Computed values

Q: What does r²SCAN+U give for Mn6CrO7 (space group C2/m)?
A: The maximum on-site magnetic moment is 4.22 μB, the magnetization is 0.00 T and the FM stabilisation energy against the most favourable competing order is -78 meV per magnetic atom.

Q: What does r²SCAN+rVV10 give for NiTiTe2 (space group P-3m1)?
A: The maximum on-site magnetic moment is 0.64 μB, the magnetization is 0.00 T and the absolute value of the spin polarization at E_F is 38 %.